Simulation summary

Q: What does r2SCAN give for an O atom (bonded to 3 Ga; 2.71 Å from the defect) at an O vacancy holding one H (charge +1; as H on metal; the missing O was bonded to 2 Ga and 1 Zn; nearest metals Zn at 1.9 Å, Ga at 2.0 Å, Ga at 2.5 Å, Ga at 3.1 Å and Ga at 3.2 Å) in amorphous GaZnO_x (Ga/Zn = 2/1) (remark: such values missed their lab check; a learned potential made the glass)?
A: The ¹⁷O quadrupole coupling constant (C_Q) is 5.68 MHz and the electric field gradient asymmetry parameter is 0.42.

Q: What does rev-vdW-DF2 give for the reaction of adsorbed cyclo[CCH2CH2CHCHCH2CHCH] with adsorbed O to adsorbed cyclo[CCH2CH2CHCCH2CHCH] and OH on Rh(100)?
A: The C-H bond length in the transition state (breaking bond) is 1.40 Å, the forming H-O bond distance at the TS is 1.33 Å, the magnitude of the TS imaginary frequency with the slab atoms held fixed is 1574 1/cm, the q_Bader(ads) at the TS is -1.01 e and the ZPVE correction to the forward barrier height is -0.13 eV.

Q: What does RPBE//r²SCAN+rVV10 give for the reaction NH3(g) → NH2* + H* (dissociative adsorption) at the two atoms of one dimer (bare As and bare As) on clean GaAs(001)-c(4×4)β (the dimer is the middle one of its block, 1.28 nm² cell) (remark: r2SCAN+rVV10 missed its lab check on barriers)?
A: The barrier height referenced to the adsorbed state is 2.41 eV and the energy of the transition state above the separated reactants is 2.43 eV.

Task: estimate the PBEsol ΔSCF on r²SCAN+rVV10 geometries result for a Cl atom (bonded to Si of the surface) of reacted MoO2Cl2 (split into ClMoO2 (on Si) and Cl (on Si)) on bare Si(100), with buckled dimers (p(2×2)) (coverage 0.85 per nm²) (remark: its lab check passed, but had no case like this; other products may be lower).
Answer: Cl 2p3/2 core-level binding energy (CLBE, from the surface's pre-adsorption vacuum level, aligned to one measured peak) 204.02 eV